Simulation summary

r2SCAN+rVV10 on rescaled rev-vdW-DF2 geometries predicts that Si-terminated NiSi$_{2}$(111) with one Ni atom 0.7 Å below the surface replaced by Nb (remark: the same calculation in rev-vdW-DF2 missed its lab check on pure metals) has an E$_{sub}$ (Nb from Nb(s), Ni to FM Ni(s)) of 1.64 eV.
ωB97M-V//ωB97X-D3(BJ) predicts that the gas-phase dissociation ZnMe(iBu) → ZnMe + iBu (remark: not checked against measurements) has a ΔE$_{diss}$(0 K) of 3.00 eV.